Simulation summary

| formula | symmetry | case | functional | remark | result |
|---|---|---|---|---|---|
| SnGeSe2 | Pmn21 | -2.25% biaxial strain in the (010) plane | rev-vdW-DF2 | - | V/N 24.5 A^3/atom |
| Ti$_{4}$CrAs | #124 | - | PBE | - | formation energy from the elements -0.26 eV/atom |
| Ga$_{6}$Al$_{2}$TeSe$_{7}$ | #156 | +1% biaxial strain in the (10-10) plane | PBE+D3(BJ) | - | calculated energy gap 0.47 eV |
| RuCoNiSi$_{6}$ | #156 | - | r²SCAN | doubtful: it includes the strain energy of another functional's geometry | formation energy from the elements -0.36 eV/atom |
| In$_{3}$AlN$_{4}$ | #156 | - | GFN1-xTB (tight binding) | - | V/N 16.1 A^3/atom |
| stannic bromide | #14 | at 2 GPa | GLLB-SC | - | average electron effective mass 0.61 m0 |
| GeZrTa2O8 | P-4m2 | - | PBE | - | V/N 11.3 A^3/atom |
| AlB$_{2}$N$_{3}$ | #36 | at 4 GPa | PET-MAD-S 1.6 (machine-learned potential) | - | V/N 7.1 A^3/atom |